Calculated properties

When a vanadium-on-silicon substitution adjacent to a fluorine-on-carbon substitution in 4H-SiC (4H polytype, charge 0, spin 1, on the hexagonal site of Si and the quasi-cubic site of C, about Cs symmetry, nucleus: F with 1 Si at 1.65 Å and 1 V at 1.95 Å, part of the defect, 1.95 Å from the atom with the most spin) is calculated with PBEsol on HSE06 geometries, the integrated spin magnetization in the atom's Voronoi volume is 0.059 electrons.

When the vacancy-titanium pair (VO–TiHf) in polar orthorhombic HfO₂ (Pca2₁, orthorhombic) (charge -1, spin 1/2, on the O site with 4 Hf at a mean 2.18 Å, about C1 symmetry, nucleus: Hf with 7 O at 2.03 to 2.25 Å, 3.91 Å from the atom with the most spin) is calculated with r2SCAN on HSE06 geometries (remark: the electron may be partly the host's own), the integrated spin magnetization in the atom's Voronoi volume is 0.004 electrons.

When Ti on Zr's site next to a vacancy of O in monoclinic ZrO2 (P21/c) (charge +1, spin 1/2, on the O site with 3 Zr at a mean 2.09 Å, about C1 symmetry, nucleus: Zr with 6 O at 2.00 to 2.25 Å, 3.59 Å from the atom with the most spin) is calculated with DD-PBE0 on HSE06 geometries, the integrated spin magnetization in the atom's Voronoi volume is 0.021 electrons.

When the selenium-gold pair (SeSi–AuSi) in Si-I (charge +2, spin 1/2, about Cs symmetry, nucleus: Si with 4 Si at 2.35 to 2.36 Å, 3.76 Å from the atom with the most spin, mean of 2 alike) is calculated with r2SCAN on HSE06 geometries, the integrated spin magnetization in the atom's Voronoi volume is 0.033 electrons.